PBEsol gives BiSbAsPO₈ [Pm] (remark: doubtful: the cell and its end members may not have kept one structure) a mixing enthalpy with respect to Pm BiSbAs₂O₈ and Pm BiSbP₂O₈ of 7.869 meV/atom.